Simulation summary

As measured, CuGaTe2 (chalcopyrite, I-42d) has a band gap of 1.24 eV (direct). Calculations on CuGaTe2 [P-4m2] with HSE06 hybrid DFT yield a calculated min. direct gap of 0.741 eV and a median optical transition energy E_med of 4.535 eV.

With DFT-LDA, we obtain for lithium aluminum oxide (LiAlO₂) [P6₃/mmc, hexagonal] a calculated min. direct gap of 3.948 eV.